As2Mg2Zn [P3m1] was studied in HSE06 hybrid DFT, where its calculated smallest direct band-gap energy Eg,dir equals 1.32 eV, its mass density equals 4.34 g cm⁻³ and its energy above the convex hull of competing phases equals 6 meV per atom.
Br3GeH4N [R3m] was studied in the Wannier-Mott model (on r²SCAN's masses and permittivity), where its Wannier-Mott exciton binding energy equals 0.064 eV and its Wannier-Mott exciton radius equals 25.0 Å.
YTh5C4 [P-3m1] (no spin) was studied in r2SCAN meta-GGA, where its volume equals 23.0 Å3/atom.
Within r2SCAN meta-GGA, BP5 [Amm2] is found to have a magnetic moment per atom of 0.00 μB/atom.
Within r²SCAN+D4, I3Li [P42/m] is found to have a magnetic moment per atom of 0.00 μB/atom.
Br5SeZr2 [Amm2] was studied in rev-vdW-DF2, where its volume equals 30.8 Å3/atom.
Cd2In3Sc [P-3m1] was studied in r2SCAN meta-GGA, where its volume equals 22.5 Å3/atom.
Within r2SCAN meta-GGA, Pt2Cu2Zn [I4/mmm] is found to have a volume of 13.3 Å3/atom.
Within r²SCAN, from the optical spectrum, AgPtY2 [Pmc21] is found to have a plasma frequency of the conduction electrons of 3.29 eV.
Within r2SCAN meta-GGA, CsO12SeTeV3 [P63] is found to have a formation energy of -1.99 eV per atom.
Within r²SCAN+rVV10, Cs2P2S6 [Immm] is found to have a mass density of 2.94 g cm⁻³, an energy above the convex hull of competing phases of -66 meV per atom and a cohesive energy per atom of 3.56 eV per atom.
K2MgF4 [I4/mmm] was studied in DD-r²SCANH, where its offset of the lowest direct gap above the band gap computed with DD-r²SCANH equals 0.15 eV.
Ge2Ir2La [P4/nmm] was studied in r2SCAN meta-GGA, where its mass density equals 11.82 g cm⁻³, its energy above the convex hull of competing phases equals -60 meV per atom and its DOS(EF) equals 0.53 per eV per atom.
Within the Wannier-Mott model (on r²SCAN's masses and permittivity), Ga2Se5 [P-1] is found to have a Wannier-Mott exciton radius of 9.6 Å and a Wannier-Mott exciton binding energy of 0.110 eV.
Within r²SCAN+rVV10, Ba2Br2CrSe2 [I4/mmm] is found to have an electron DOS mass of 2.27 m0, an effective electron mass mn* in the direction of lowest mass of 0.48 m0, an interband spacing to the next-higher band at the electron band edge of 1.05 eV, a hole density-of-states effective mass of 4.38 m0, a minimum eigenvalue of the hole effective-mass tensor of 1.64 m0 and a highest hole effective mass in any crystal direction of 2.89 m0.
Ag3NaS8Sc4 [P-3m1] was studied in r²SCAN+rVV10, where its magnetic moment per atom equals 0.00 μB/atom.